Simulation summary

When Hf$_{2}$Ni$_{3}$AgAl$_{2}$ [P3m1, no. 156] is calculated with r²SCAN, the calculated band gap is 0.00 eV.

We ran HSE on Cs$_{3}$NaPt$_{2}$(CN)$_{8}$·3H$_{2}$O [C2/c, no. 15] and found that its calculated band gap is 3.17 eV.

We ran HSE on K$_{3}$Ca$_{2}$IrO$_{6}$ [C2/m, no. 12] and found that its calculated band gap is 1.72 eV.

We ran r²SCAN on RhSbSe$_{3}$ [Pnma, no. 62] and found that its calculated band gap is 0.63 eV.